Calculated properties

Formula & Symmetry & Method & Computed Kane energy parameter of the lowest vertical band-to-band transition [eV] \\
\hline
As5 Br1 Cl2 Ga5 H5 I2 & Pmn2$_1$ & r2SCAN & 0.48 \\